| compound | space group | method | result |
|---|---|---|---|
| AgIrCa2N | P4/mmm | DFT (r2SCAN) | avg. Bader charge (Ca) 1.40 e; avg. Bader charge (Ir) -0.43 e; avg. Bader charge (Ag) -0.99 e; avg. Bader charge (N) -1.38 e |
| Li2Si2O5 | Ccc2 | hybrid DFT (HSE06) | calculated band gap 7.13 eV |